Calculated properties

DFT (PBEsol) predicts that AlN$_{4}$Sc$_{3}$ (C2/m, No. 12) has a volume of 10.5 Å³ per atom.